DFT results

## MnIn<sub>5</sub>Br<sub>8</sub> in R3m, #160
r2SCAN+U+rVV10 results
V<sub>zz</sub> at the Mn nucleus: -0.12 ×10²¹ V/m²
manganese electric field gradient (EFG) asymmetry parameter: 0.00
size of the Mn NMR quadrupolar coupling C<sub>Q</sub>: 0.956 MHz
highest Mn NQR frequency: 0.287 MHz

## Eu<sub>2</sub>H<sub>2</sub>IBr in P4mm, #99
r2SCAN+rVV10 shifted to the HSE06 gap results
n(E ⊥ c) at 589 nm: 2.28
n (E ∥ c, λ = 589 nm): 2.24